Calculated properties

| Compound | Space group | Case | Functional | Result |
|---|---|---|---|---|
| Ba$_2$AgO$_3$ | Immm | - | r2SCAN | magnetic moment per atom 0.00 μB/atom |
| AuTaS2 | P63/mmc | temperature: 300 | Boltzmann equation in PET-MAD, on a structure that the potential relaxed and DFT didn't | wave-like tunneling fraction of κ$_L$ at room temperature from the Boltzmann transport equation with a machine learning potential 0.0 %; 4ph share of the total scattering rate of heat-carrying phonons at room temperature (phonon BTE with an ML potential) 17 %; phonon MFP at 50% of cumulative κ$_L$ at room temperature from the Boltzmann transport equation with an MLIP 133.8 nm |
| Hg$_5$As$_2$I$_4$ | I$\bar{4}$ | carriers: electrons | PBEsol, with HSE06's band energies | acoustic-mode share of the resistance to electron transport, to the nearest 5 percent 5 %; n-type density-of-states effective mass from HSE06 bands 0.14 m_0 |
| Hf2GeP | P63/mmc | - | phonons alone in PBEsol, at 300 K | electron mean free path at room temperature 2.8 nm |